- CaB$_{2}$C$_{4}$ [Amm2]: DFT (r2SCAN) density 2.30 g/cm³, energy above competing phases -13 meV/atom, cohesive energy 6.74 eV/atom
- lithium lanthanum tantalum oxide LiLaTa$_{2}$O$_{7}$ [I-4m2]: DFT (r2SCAN) density 6.93 g/cm³, energy above competing phases 75 meV/atom, cohesive energy 6.94 eV/atom
- S$_{3}$Cl$_{2}$ [C2]: r²SCAN+rVV10 density 2.01 g/cm³, energy above competing phases 53 meV/atom, cohesive energy 2.53 eV/atom
- MgPd$_{2}$Ag intermetallic [Fm-3m]: DFT (r2SCAN) density 9.04 g/cm³, cohesive energy 3.63 eV/atom, states at Fermi level 0.169 per eV per atom
- titanium aluminum carbide Ti$_{3}$Al$_{2}$C$_{4}$ [R-3m]: DFT (r2SCAN) density 4.28 g/cm³, cohesive energy 6.36 eV/atom, states at Fermi level 0.216 per eV per atom
- barium phosphide BaP$_{2}$ [P2$_{1}$/c]: r²SCAN+rVV10 density 4.14 g/cm³, energy above competing phases -5 meV/atom, cohesive energy 4.12 eV/atom
- Tl$_{2}$MgI$_{2}$Cl$_{2}$ [I4/mmm]: r²SCAN+rVV10 density 5.81 g/cm³, energy above competing phases 30 meV/atom, cohesive energy 3.06 eV/atom
- platinum copper hydride Pt$_{2}$Cu$_{2}$H [Fd-3m]: DFT (r2SCAN) density 14.04 g/cm³, energy above competing phases 243 meV/atom, cohesive energy 4.20 eV/atom, states at Fermi level 0.334 per eV per atom
- RbBF$_{4}$ [F-43m]: r²SCAN+rVV10 density 2.99 g/cm³, energy above competing phases 42 meV/atom, cohesive energy 5.02 eV/atom
- Zr5Te2 [I4/mmm]: r²SCAN+D4 density 6.72 g/cm³, states at Fermi level 0.542 per eV per atom
- CuGe2P3 [Cc]: r²SCAN+rVV10 density 4.41 g/cm³, energy above competing phases -36 meV/atom, cohesive energy 3.95 eV/atom [measured: CuGe2P3 (phase not stated): density = 4.318 g/cm³]
- strontium iridium germanide SrIrGe$_{3}$ [I4mm]: DFT-PBEsol density 8.30 g/cm³, states at Fermi level 0.33 per eV per atom
- AcCuO2 [R-3m]: DFT (r2SCAN) density 6.77 g/cm³, cohesive energy 5.73 eV/atom
- cesium lithium molybdenum oxide CsLiMoO$_{4}$ [P3c1]: r²SCAN+U density 3.59 g/cm³
- potassium copper telluride KCuTe [P6$_{3}$/mmc]: r²SCAN+rVV10 density 4.56 g/cm³, energy above competing phases -4 meV/atom, cohesive energy 3.21 eV/atom
- Na2SnI4 [Fmmm]: DFT (r2SCAN) density 4.15 g/cm³, energy above competing phases 7 meV/atom, cohesive energy 2.56 eV/atom
- cubic antiperovskite Mg$_{3}$SbN: r²SCAN+rVV10 density 4.26 g/cm³, energy above competing phases -57 meV/atom, cohesive energy 3.39 eV/atom
- PdCu$_{3}$Zn$_{4}$ intermetallic [Im-3m]: DFT (r2SCAN) density 8.97 g/cm³, energy above competing phases 17 meV/atom, cohesive energy 2.92 eV/atom, states at Fermi level 0.28 per eV per atom
- sodium calcium phosphide NaCaP [P4/nmm]: DFT-PBEsol density 2.32 g/cm³
- rubidium aluminum titanium oxide RbAlTiO$_{4}$ [C2]: DFT (r2SCAN) density 2.86 g/cm³, energy above competing phases 8 meV/atom, cohesive energy 5.96 eV/atom
- LiSb$_{3}$O$_{4}$Br$_{2}$ [P1]: DFT (r2SCAN) density 5.29 g/cm³, energy above competing phases 24 meV/atom, cohesive energy 3.68 eV/atom
- copper nickel oxide CuNi$_{4}$O$_{5}$ [C2/m]: DFT (r2SCAN) density 6.90 g/cm³, energy above competing phases 44 meV/atom, cohesive energy 4.71 eV/atom
- delafossite AgFeO$_{2}$ [R-3m]: DFT (r2SCAN) density 6.57 g/cm³, energy above competing phases -6 meV/atom, cohesive energy 4.42 eV/atom [measured: density = 6.39 g/cm³ (delafossite, single crystal, Berman balance in toluene)]
- zirconium palladium silicide ZrPdSi [Pnma]: DFT (r2SCAN) density 7.61 g/cm³, energy above competing phases -110 meV/atom, cohesive energy 5.86 eV/atom, states at Fermi level 0.07 per eV per atom
- Th2TeSe [P4/mmm]: DFT (r2SCAN) density 10.42 g/cm³, energy above competing phases 106 meV/atom, cohesive energy 5.55 eV/atom
- Ce4Rh3 [I-43d]: DFT (r2SCAN) density 8.56 g/cm³, energy above competing phases -10 meV/atom, cohesive energy 5.30 eV/atom, states at Fermi level 1.89 per eV per atom
- CaLu$_{2}$PbPo$_{2}$ [P-3m1]: DFT-PBEsol density 9.23 g/cm³, states at Fermi level 0.15 per eV per atom
- Co2AsP3 [P21]: DFT (r2SCAN) density 5.84 g/cm³, energy above competing phases 13 meV/atom, cohesive energy 4.20 eV/atom
- RhTe3 [Pmma]: r²SCAN+D4 density 7.36 g/cm³, states at Fermi level 0.333 per eV per atom
- palladium lead sulfide Pd$_{3}$Pb$_{2}$S$_{2}$ [I2$_{1}$3]: DFT (r2SCAN) density 8.96 g/cm³, energy above competing phases 10 meV/atom, cohesive energy 3.89 eV/atom, states at Fermi level 0.32 per eV per atom [measured: Pd3Pb2S2 (laflammeite, monoclinic): density = 9.41 g/cm³ (natural mineral, calculated from X-ray cell)]
- ErPO$_{4}$ [Cmcm]: DFT (r2SCAN) density 5.57 g/cm³, energy above competing phases 106 meV/atom
- wurtzite GaAs [P63mc]: r²SCAN+rVV10 density 5.34 g/cm³, energy above competing phases 12 meV/atom, cohesive energy 3.48 eV/atom [measured: GaAs (F-43m): density = 5.34 g/cm³ (single crystal); GaAs (zincblende, F-43m): cohesive energy = 3.34 eV per atom]